Calculated properties

hexagonal CuYIn intermetallic in P6$_{3}$/mmc by LDA => lowest q = 0 optical phonon frequency ν$_{opt}$ (minus sign if imaginary) 24.27 cm-1
MAX-phase V$_{2}$GaC, under uniaxial strain of +3.6% in the [11$\bar{2}$0] direction by r²SCAN => lowest q = 0 optical phonon frequency ν$_{opt}$ (minus sign if imaginary) 98.94 cm-1
orthorhombic TiNb$_{2}$Al$_{9}$ intermetallic in Fmmm, under 7.5 GPa by PBEsol => lowest q = 0 optical phonon frequency ν$_{opt}$ (minus sign if imaginary) 133.6 cm-1
fct FePt, uniaxial [100] strain of +3%, laterally clamped by MEAM (force field) => lowest q = 0 optical phonon frequency ν$_{opt}$ (minus sign if imaginary) 165.4 cm-1
cubic BaSrAgBi intermetallic in F$\bar{4}$3m, (111) plane strained biaxially by +3% by r²SCAN => lowest q = 0 optical phonon frequency ν$_{opt}$ (minus sign if imaginary) 42.17 cm-1
tetragonal In$_{2}$SnPb intermetallic in I$\bar{4}$m2, uniaxial [010] strain of +2%, laterally clamped by r²SCAN => lowest q = 0 optical phonon frequency ν$_{opt}$ (minus sign if imaginary) 42.53 cm-1
orthorhombic LiAuO$_{2}$ (lithium gold oxide) in Cmcm by PBEsol => lowest q = 0 optical phonon frequency ν$_{opt}$ (minus sign if imaginary) -179.0 cm-1, mean electronic dielectric constant ε$_{∞}$ 5.128, static refractive index n(0) averaged over directions 2.264
cubic K$_{2}$LiAlH$_{6}$ (potassium lithium aluminum hydride) in Fm$\bar{3}$m, under 3 GPa by r²SCAN => lowest q = 0 optical phonon frequency ν$_{opt}$ (minus sign if imaginary) 172.7 cm-1, mean electronic dielectric constant ε$_{∞}$ 3.338, static refractive index n(0) averaged over directions 1.827, optical birefringence (extraordinary minus ordinary) 0.000